1. Si hopping along Si⁰-Si²⁺-O at a Si(001)/SiO2 interface, model A (entry 4: Si-Si 2.37 Å, Si-O-Si 126°) at +1.0% strain: PET-MAD (a learned potential) formation energy relative to the atom in crystalline Si 4.17 eV, migration barrier 0.1 eV